Calculated properties

ωB97M-V/SMD//B3LYP-D4 run on aqueous cleavage of the Sn-O bond of Sn(CH3)(OH)2-OSn(OH)2CH3 (a cluster model of a tin-oxo resist) by HF with H3O⁺, 3 further explicit waters, etchant at 1 mol/L, its parts already together, a path on which the metal first binds the new group (remark: this method missed its lab check; the metal has fewer neighbors than in many solids, so may react far more easily than its film; the metal may hold too few waters; ωB97M-V's barriers on metals are below measured ones; forms with a further bridge, which can be much lower, were left out) finished: ΔG‡(25 °C, largest rise from reactants or any earlier minimum) = 33.9 kJ/mol, per-bond log10 TST rate (rate in s⁻¹) for 1 M preassociated etchant at T = 25 °C = 6.9
ωB97M-V/SMD//B3LYP-D4 run on aqueous cleavage of the Si-Si bond of Si(OH)-Si at a corner of a ten-atom cage cut from silicon and capped with H, as on a (111) face (a cluster model of silicon) by HF with H3O⁺, 3 further explicit waters, etchant at 1 mol/L, its parts already together, associative path (remark: this method missed its lab check; a lower path may exist) finished: ΔG‡(25 °C, largest rise from reactants or any earlier minimum) = 109.9 kJ/mol, per-bond log10 TST rate (rate in s⁻¹) for 1 M preassociated etchant at T = 25 °C = -6.5
r²SCAN-D4/SMD//B3LYP-D4 run on splitting of Si(OSiH3)2(CH3)–OSiH3 (a cluster mimicking low-k organosilica) at the Si–O bond by HF and H3O⁺ acting together in water, 3 further explicit waters, etchant at 1 mol/L, its parts already together, associative path (remark: this method missed its lab check) finished: ΔG‡(25 °C, largest rise from reactants or any earlier minimum) = 83.5 kJ/mol, per-bond log10 TST rate (rate in s⁻¹) for 1 M preassociated etchant at T = 25 °C = -1.8
LC-ωPBE-D3(BJ)/SMD//B3LYP-D4 run on the aqueous cleavage of the Si-B bond of Si(OH)3-BH3⁻ (a cluster model of boron-doped silicon) by F⁻, 3 further explicit waters, etchant at 1 mol/L, a second alternative to the lowest path found, dissociative path (remark: this method missed its lab check; continuum solvation is poor at so high a charge) finished: ΔG‡(25 °C, largest rise from reactants or any earlier minimum) = 155.4 kJ/mol
r²SCAN-D4/SMD//B3LYP-D4 run on the aqueous cleavage of the Hf-O bond of Hf(OH)3-OHf(OH)3 (a cluster model of HfO2) by HF with H3O⁺, 3 further explicit waters, etchant at 1 mol/L, its parts already together, a path on which the metal first binds the new group (remark: this method missed its lab check; the metal has fewer neighbors than in many solids, so may react far more easily than its film; the metal may hold too few waters; ωB97M-V's barriers on metals are below measured ones; forms with a further bridge, which can be much lower, were left out) finished: ΔG‡(25 °C, largest rise from reactants or any earlier minimum) = 49.6 kJ/mol, per-bond log10 TST rate (rate in s⁻¹) for 1 M preassociated etchant at T = 25 °C = 4.1
ωB97M-V/C-PCM//B3LYP-D4 run on the aqueous oxidation of the Ga-As bond of Ga(OH)2(H2O)-AsH2 (a cluster model of GaAs) by Cl2, 3 further explicit waters, etchant at 1 mol/L, multistep oxidation (remark: this method missed its lab check; rough, as its top isn't a saddle; the metal has fewer neighbors than in many solids, so may react far more easily than its film; the metal may hold too few waters; ωB97M-V's barriers on metals are below measured ones) finished: ΔG‡(25 °C, largest rise from reactants or any earlier minimum) = 10.9 kJ/mol, log₁₀(k_TST/s⁻¹) per bond (25 °C, [etchant] = 1 M) = 10.9
ωB97M-V/C-PCM//B3LYP-D4 run on Si–Si bond oxidation in SiH2(SiH3)-SiH3 (Si cluster model) by aqueous HO2⁻, 2 further explicit waters, etchant at 1 mol/L, an alternative to the lowest path found, multistep oxidation (remark: this method missed its lab check) finished: ΔG‡(25 °C, largest rise from reactants or any earlier minimum) = 49.1 kJ/mol
LC-ωPBE-D3(BJ)/SMD//B3LYP-D4 run on the aqueous cleavage of the In-P bond of In(OH)2(H2O)-PH2 (a cluster model of InP) by HF, 1 further explicit water, etchant at 1 mol/L, an alternative to the lowest path found, a path on which the metal first binds the new group (remark: this method missed its lab check; the metal has fewer neighbors than in many solids, so may react far more easily than its film; the metal may hold too few waters; ωB97M-V's barriers on metals are below measured ones) finished: ΔG‡(25 °C, largest rise from reactants or any earlier minimum) = 76.3 kJ/mol
ωB97M-V/SMD//B3LYP-D4 run on aqueous cleavage of the Si-H bond of Si(OH)-H on an edge of a ten-atom cage cut from silicon and capped with H, as on a (100) face (a cluster model of silicon) by HF with H3O⁺, 3 further explicit waters, etchant at 1 mol/L, its parts already together, associative path (remark: this method missed its lab check) finished: ΔG‡(25 °C, largest rise from reactants or any earlier minimum) = 73.0 kJ/mol, per-bond log10 TST rate (rate in s⁻¹) for 1 M preassociated etchant at T = 25 °C = 0.0
PBE0-D3(BJ)/SMD//B3LYP-D4 run on aqueous oxidation of the Si-Sb bond of SiF3-SbH2 (a cluster model of antimony-doped silicon) by HO2⁻, 3 further explicit waters, etchant at 1 mol/L, multistep oxidation (remark: this method missed its lab check) finished: ΔG‡(25 °C, largest rise from reactants or any earlier minimum) = 23.5 kJ/mol, log₁₀(k_TST/s⁻¹) per bond (25 °C, [etchant] = 1 M) = 8.7
r²SCAN-D4/SMD//B3LYP-D4 run on the aqueous oxidation of the Si-Ge bond of Si(OH)F2-GeH3 (a cluster model of SiGe) by H2O2, 3 further explicit waters, etchant at 1 mol/L, multistep oxidation (remark: this method missed its lab check; ωB97M-V's barriers for Ge and SiGe are far above those from measured etch rates) finished: ΔG‡(25 °C, largest rise from reactants or any earlier minimum) = 28.9 kJ/mol, log₁₀(k_TST/s⁻¹) per bond (25 °C, [etchant] = 1 M) = 7.7
PBE0-D3(BJ)/SMD//B3LYP-D4 run on the aqueous oxidation of the Si-Si bond of SiF3-SiH3 (a cluster model of silicon) by H2SO5, 3 further explicit waters, etchant at 1 mol/L, its parts already together, multistep oxidation (remark: this method missed its lab check) finished: ΔG‡(25 °C, largest rise from reactants or any earlier minimum) = 62.5 kJ/mol, per-bond log10 TST rate (rate in s⁻¹) for 1 M preassociated etchant at T = 25 °C = 1.8